DFT results

- freestanding Hf0.5Zr0.5O2 membrane with (001) faces and 6 cation layers, derived from the tetragonal P42/nmc polymorph, indexed on a 3.6 × 3.6 × 5.2 Å cell, Hf and Zr in alternate planes, with 2 × (O replaced by 2 F) on each face per 26 Å² cell: r²SCAN+rVV10 (remark: not checked against measurements; the film left that phase as it relaxed, and what it became depends on the search) excess stress per surface in the direction of the 5.06 Å cell edge (positive values tensile) 1.30 N/m, half the slab's total excess 2D stress perpendicular to the 5.06 Å lattice vector (tensile positive) -3.59 N/m, absolute in-plane excess shear stress per surface parallel to the 5.06 Å cell edge 0.02 N/m
- isolated slab with 6 metal-atom layers built from bulk ferroelectric Pca21 ZrO2 in the (001) orientation, polar axis c, with 1 HCl taken up on each face per 27 Å² cell, faces named by its polarization as cut: r²SCAN+rVV10 (remark: not checked against measurements; the film left that phase as it relaxed, and what it became depends on the search) excess stress per surface in the direction of the 5.06 Å cell edge (positive values tensile) -2.87 N/m, half the slab's total excess 2D stress perpendicular to the 5.06 Å lattice vector (tensile positive) 4.55 N/m, absolute in-plane excess shear stress per surface parallel to the 5.06 Å cell edge 1.45 N/m